At the r2SCAN level, SrNb₂O₄ (Pbcm) shows a vibrational Helmholtz free energy at 50 K of 68 meV per atom, a vibrational Helmholtz free energy at 100 K of 67 meV per atom, a vibrational Helmholtz free energy at 200 K of 60 meV per atom, a vibrational Helmholtz free energy at 298 K of 45 meV per atom, a vibrational Helmholtz free energy at 600 K of -34 meV per atom and a vibrational Helmholtz free energy at 1000 K of -195 meV per atom. According to r2SCAN, BiSiF₇ (P2₁) (remark: signs depend on the cell's orientation) has a piezoelectric stress coefficient e34 of -0.10 C/m2 and a piezoelectric stress coefficient e36 of -0.17 C/m2.